First-principles data

Formula	Space group	System	Method	Result
GdGa2AlO6	R3	on the lattice of InGa2AlO6	PBEsol	average nearest-neighbour interatomic distance 1.929 Å; average distance from the Gd site to its 6 nearest neighbors 2.326 Å
α-Hg$_{2}$MoO$_{4}$	C2/c	+2.4% uniaxial strain along [001], other dimensions held	r2SCAN+rVV10	average nearest-neighbour interatomic distance 1.919 Å; minimum first-shell distance around O 1.748 Å; longest O–X distance (X = first-shell neighbor) 1.907 Å
TaNbO$_{5}$	Pm	+2.4% biaxial strain in the (001) plane, other dimensions held	PBEsol	average nearest-neighbour interatomic distance 1.955 Å; minimum first-shell distance around Ta 1.947 Å; longest Ta–X distance (X = first-shell neighbor) 2.152 Å
GeC	Cm	+2.4% uniaxial strain along [010], other dimensions held	PBEsol	average nearest-neighbour interatomic distance 1.861 Å; minimum first-shell distance around Ge 1.947 Å; longest Ge–X distance (X = first-shell neighbor) 2.556 Å
As$_{2}$Te$_{3}$	-	nanosheet, -0.8% biaxial strain in its plane	PBEsol	average nearest-neighbour interatomic distance 2.716 Å; separation of the outermost nuclei along the surface normal 6.080 Å; minimum first-shell distance around Te 2.641 Å; longest Te–X distance (X = first-shell neighbor) 3.174 Å
ordered Ta$_{0.5}$Nb$_{0.5}$N	C2/m	+3% biaxial strain in the (001) plane, other dimensions held	PBEsol	average nearest-neighbour interatomic distance 2.205 Å; minimum first-shell distance around N 2.184 Å; longest N–X distance (X = first-shell neighbor) 2.271 Å
InSe	-	nanosheet, +1.5% biaxial strain in its plane	PBEsol	average nearest-neighbour interatomic distance 2.655 Å; separation of the outermost nuclei along the surface normal 5.280 Å; minimum first-shell distance around In 2.655 Å; longest In–X distance (X = first-shell neighbor) 2.777 Å
TiSn$_{3}$S$_{4}$Se$_{4}$	P3m1	+1.5% biaxial strain in the (0001) plane, other dimensions held	PBE+D3(BJ)	average nearest-neighbour interatomic distance 2.617 Å; minimum first-shell distance around Se 2.634 Å; longest Se–X distance (X = first-shell neighbor) 2.706 Å
Cu$_{2}$AlSb	Pmn2$_{1}$	+3% uniaxial strain along [001], other dimensions held	PBE	average nearest-neighbour interatomic distance 2.584 Å; minimum first-shell distance around Al 2.527 Å; longest Al–X distance (X = first-shell neighbor) 2.685 Å
HfZrSnS$_{6}$	P3m1	on the lattice of HfZrSnSe6	PBE+D3(BJ)	average nearest-neighbour interatomic distance 2.594 Å; average distance from the S site to its 3 nearest neighbors 2.594 Å
AlIn$_{2}$Ga$_{3}$As$_{6}$	P31m	+1.5% shear strain between [11-20] and [0001]	PBEsol	average nearest-neighbour interatomic distance 2.476 Å; minimum first-shell distance around Ga 2.458 Å; longest Ga–X distance (X = first-shell neighbor) 2.497 Å
MgAlPO$_{5}$	P2$_{1}$/c	+3.38% shear strain between [010] and [001]	PBEsol	average nearest-neighbour interatomic distance 1.651 Å; minimum first-shell distance around P 1.538 Å; longest P–X distance (X = first-shell neighbor) 1.549 Å